Computed values

compound & space group & system & method & result \\
\hline
VW3Ge2Si6 & Cm & +2% biaxial strain in the (100) plane, other dimensions held & DFT (PBE) & density of states N(E) averaged over approximately E_F ± 0.4 eV 0.271 states/eV per atom \\
Nb₅P₆ & #193 & - & PET-OMat-S (machine-learned potential) & wavenumber of the lowest-lying optical phonon at the Brillouin zone centre (negative if imaginary) -55.77 cm^-1 \\